Simulation summary

crystal; space group; theory; states at the Fermi level [per eV per atom]
PtRh9Ru2; No. 123; r²SCAN; 1.11
Np2BaS4; No. 63; r²SCAN+rVV10; 0.071
ThPu2N4; Cmcm; r²SCAN; 0.13
Au6Ca2Ge3; No. 189; r²SCAN; 0.40